* tetragonal BaLaMn<sub>2</sub>S<sub>5</sub> in P4/mmm: PBEsol+DMFT max. long-lived d moment (PM state) 3.859 μB, largest unscreened (instantaneous) d-shell local moment 3.986 μB
* CrB in Cmcm: PBEsol+DMFT max. long-lived d moment (PM state) 0.218 μB, largest unscreened (instantaneous) d-shell local moment 1.865 μB, mass enhancement factor 1.244
* VRh3 in Pm-3m, +2.4% biaxial strain in the (111) plane: PBEsol+DMFT max. long-lived d moment (PM state) 0.176 μB, largest unscreened (instantaneous) d-shell local moment 1.880 μB, mass enhancement factor 1.217
* ZrV2Te4 in C2/m: PBEsol+DMFT max. long-lived d moment (PM state) 2.421 μB, largest unscreened (instantaneous) d-shell local moment 2.808 μB
* orthorhombic MgRh<sub>4</sub>Al<sub>3</sub> in Cmmm: PBEsol+DMFT max. long-lived d moment (PM state) 0.000 μB, largest unscreened (instantaneous) d-shell local moment 1.088 μB, mass enhancement factor 1.076
* tetragonal Zr<sub>3</sub>MoC<sub>4</sub> in I4/mmm: PBEsol+DMFT max. long-lived d moment (PM state) 0.107 μB, largest unscreened (instantaneous) d-shell local moment 1.753 μB, mass enhancement factor 1.055
* PdS in P63/mmc: PBEsol+DMFT max. long-lived d moment (PM state) 0.073 μB, largest unscreened (instantaneous) d-shell local moment 0.930 μB, mass enhancement factor 1.122
* trigonal Zr<sub>2</sub>VS<sub>2</sub>Se<sub>4</sub> in P3m1: PBEsol+DMFT max. long-lived d moment (PM state) 1.060 μB, largest unscreened (instantaneous) d-shell local moment 2.013 μB, mass enhancement factor 1.958
* MnOsSi2 in P21, at 6 GPa: PBEsol+DMFT max. long-lived d moment (PM state) 0.614 μB, largest unscreened (instantaneous) d-shell local moment 1.919 μB, mass enhancement factor 1.537
* rhombohedral TiVN<sub>2</sub> in R-3m, uniaxial strain ∥ [11-20]: +2.4%, transverse dimensions constant: PBEsol+DMFT max. long-lived d moment (PM state) 0.973 μB, largest unscreened (instantaneous) d-shell local moment 2.009 μB, mass enhancement factor 2.197
* trigonal Mo<sub>3</sub>VS<sub>2</sub>Se<sub>6</sub> in P3m1: PBEsol+DMFT max. long-lived d moment (PM state) 0.540 μB, largest unscreened (instantaneous) d-shell local moment 1.910 μB, mass enhancement factor 1.338
* hexagonal MnCoSi in P-62m: PBEsol+DMFT max. long-lived d moment (PM state) 2.574 μB, largest unscreened (instantaneous) d-shell local moment 2.959 μB
* trigonal HfNbCSi in P-3m1: PBEsol+DMFT max. long-lived d moment (PM state) 0.070 μB, largest unscreened (instantaneous) d-shell local moment 1.694 μB, mass enhancement factor 1.034
* double perovskite LiLa<sub>2</sub>RuO<sub>6</sub>, [100] axis strained uniaxially by +1%: PBEsol+DMFT max. long-lived d moment (PM state) 2.328 μB, largest unscreened (instantaneous) d-shell local moment 2.651 μB
* Cu2Sb-type MnAlGe, [100] axis strained uniaxially by +0.5%: PBEsol+DMFT max. long-lived d moment (PM state) 1.802 μB, largest unscreened (instantaneous) d-shell local moment 2.487 μB
* orthorhombic LiCoF<sub>4</sub> in Cmmm: PBEsol+DMFT (remark: not the ground state) max. long-lived d moment (PM state) 3.805 μB, largest unscreened (instantaneous) d-shell local moment 3.827 μB